Computed values

Within vdW-DF2, As_Se in AgSSeY [P2₁] (1 in every 8 substituted) (remark: doubtful: it includes the strain energy of another functional's geometry) is found to have a ΔE_sub of 2.14 eV. Within MACE-MPA-0 (machine-learned potential), N substituting for S (site 2 of 6) in NbW3S6Te2 [P3m1] (1 in 18) (remark: doubtful: it includes the strain energy of another functional's geometry) is found to have a ΔE_sub of 1.84 eV. Within r²SCAN, a vanadium-on-Ge substitution (site 2 of 2) in germanium nitride (Ge₃N₄) [P31c] (1 in every 12 substituted) is found to have a ΔE_sub of -1.18 eV. Br_Te (next to 3 Sc) in GeSb₂Sc₂Te₇ [P3̄m1] (1 in every 21 substituted) was studied in HSE (remark: doubtful: it includes the strain energy of another functional's geometry), where its ΔE_sub equals -0.08 eV. Within AM05, N_O in tetragonal CuO₂Sr (1 in every 16 substituted) (remark: doubtful: it includes the strain energy of another functional's geometry) is found to have a ΔE_sub of 4.24 eV. Within MS0, Au_Zn (site 2 of 5) in Ca₂NiZn₇ [C222] (1 in every 21 substituted) (remark: doubtful: it includes the strain energy of another functional's geometry) is found to have a ΔE_sub of -0.63 eV. Within SOGGA, Se substituting for P (site 2 of 3) in In6P3AsSb2 [Pm] (1 in 6) (remark: doubtful) is found to have a ΔE_sub of -0.26 eV. Within GGA-PBEsol, Ag substituting for Mg (6-fold site) in Mg2Mo3O8 [P63mc] (1 in 4) (remark: doubtful: a label or description may not fit the structure that was computed) is found to have a ΔE_sub of 5.50 eV. Na substituting for Hf (site 1 of 2) in Hf5TiN6 [R32] (1 in 20) was studied in GGA-PBEsol, where its ΔE_sub equals 3.10 eV. Au_Ir in B2 AlIr (1 in every 16 substituted) was studied in r2SCAN-L, where its ΔE_sub equals 2.43 eV. Within vdW-DF-C09, O substituting for F (site 1 of 2) in In2TiF6 [C2/m] (1 in 18) (remark: doubtful: it includes the strain energy of another functional's geometry) is found to have a ΔE_sub of 1.69 eV. La substituting for Ca in Ca2NI [P63/mmc] (1 in 16) was studied in PET-OMat-S (machine-learned potential), where its ΔE_sub equals -0.29 eV.